Simulation summary

With DFT (r2SCAN), we obtain for ordered Pb4CdSe0.5S2.5Te2 (Cm, no. 8) a ΔE_f of -0.58 eV per atom.
Calculations on C5H6N2O5 (P-1, no. 2) with r²SCAN+D3(BJ)-ATM yield a ΔE_f of -0.73 eV per atom.